Computed values

When Ti2TaMoCu2 [P4mm] (1 + 1 superlattice) is calculated with SevenNet-l3i5 (machine-learned potential), the shear modulus (Hill average) is 42.05 GPa, the Young's modulus (Hill average) is 116.3 GPa, the highest zone-centre vibration of the computed cell is 267.9 cm⁻¹, the Poisson's ratio (Hill average) is 0.383, the longitudinal speed of sound in a polycrystal is 4.963 km/s and the transverse speed of sound in a polycrystal is 2.161 km/s.
We ran PET-OMat-S (machine-learned potential) on orthorhombic Zn$_{4}$S$_{2}$TeSe [No. 17] (superlattice, 2/2 stacking) and found that its shear modulus (Hill average) is 27.95 GPa, its Young's modulus (Hill average) is 72.10 GPa, its Poisson's ratio (Hill average) is 0.290, its longitudinal speed of sound in a polycrystal is 4.450 km/s, its transverse speed of sound in a polycrystal is 2.421 km/s and its elastic Debye temperature is 282.1 K.
We ran PET-OMAD-S (machine-learned potential) on orthorhombic HfIrSi [No. 62] and found that its shear modulus (Hill average) is 95.64 GPa, its Young's modulus (Hill average) is 247.8 GPa, its highest zone-centre vibration of the computed cell is 392.5 cm⁻¹, its Poisson's ratio (Hill average) is 0.295, its longitudinal speed of sound in a polycrystal is 4.810 km/s and its transverse speed of sound in a polycrystal is 2.592 km/s.
We ran PET-OMAD-S (machine-learned potential) on tetragonal MgAl$_{2}$Se$_{4}$ [No. 111] and found that its shear modulus (Hill average) is 19.25 GPa, its Young's modulus (Hill average) is 49.84 GPa, its elastic constant C11 is 61.34 GPa, its elastic constant C12 is 44.23 GPa, its elastic constant C13 is 26.42 GPa and its elastic constant C33 is 53.23 GPa.